r2SCAN gives tetragonal Cu2IO6 in P42/mnm (element: Li) an average Li binding energy at interstitial sites of 3.22 eV/atom, an average lithium insertion voltage of 3.22 V, a volume increase of the Li-filled structure relative to the unfilled host of 8.8 %, a lithium atoms accommodated per host formula unit of 1 and an energy above competing phases after full Li insertion of 94 meV/atom.
In experiments on MoO5P (P4/n), the density is 4.19 g/cm³ (single crystal, X-ray density, X-ray diffraction). r2SCAN+rVV10 predicts that tetragonal MoO5P in P4/n has a mass per unit volume of 4.32 g/cm3, a ΔE vs. competing phases of -21 meV/atom and an E_coh of 5.67 eV/atom.
r2SCAN gives hexagonal Bi2SnMn3 in P63/mmc a magnetic moment of 1.8 μB per atom.
Experimentally, HgI2 (Cmc21) has a formation enthalpy of -24.6 kcal/mol (yellow, 298 K). vdW-DF3-opt2 predicts that HgI2 in Cmc21 has a formation enthalpy of -0.2 eV/atom.
r2SCAN gives cubic MoLiF6 in Fm-3m a cell volume per atom of 15 Å3/atom.
r2SCAN gives Sc4Fe2AlSi3 in Cm a formation enthalpy of -0.6 eV/atom.
r2SCAN+rVV10 predicts that RbAlF4 in P-62m has a bulk modulus of 44 GPa.
Experiment gives CuI (F-43m) a formation enthalpy of -67.8 kJ/mol, or -0.351 eV/atom (298.15 K). vdW-DF-cx gives orthorhombic copper iodide in Pmm2 a formation enthalpy of 0.0 eV/atom.